According to r2SCAN, S migration by the interstitial mechanism in IrO2 [P42/mnm] (at rest S takes a site of O and pushes that atom out, at the highest saddle for diffusion along [001], S next to 3 O and 2 Ir) has a S Bader charge of 0.45 e and a volume of the S atom's Bader basin of 12.0 Å3. At the r2SCAN on r2SCAN+rVV10 geometries level, an S atom (bonded to 3 O and C) of intact adsorbed MeSO3H on hydroxylated (-111) surface of monoclinic ZrO2 with 4.5 bridging OH groups per nm² (coverage 0.75 × 10¹⁴ cm⁻²) (remark: at best metastable, as a reacted form is lower; a bond of the surface opens) shows a ground-state q_Bader(S) of 3.15 e, a q_Bader(S) with the core hole (hole charge included) of 2.30 e and a ΔN_Bader of the adsorbate (core-hole state minus ground state, overestimates charge transfer) of 0.13. According to r2SCAN, Li on Ga's site next to S on O's site in β-Ga2O3 [C2/m] (charge -2, on the O site with 3 Ga at 1.84 to 1.94 Å and the Ga site with 4 O at 1.84 to 1.87 Å, atom: S with 2 Ga at 2.24 Å, 1 Li at 2.27 Å and 2 O at 2.86 to 2.87 Å, part of the defect) has a S Bader charge q (ground state) of -1.03 e.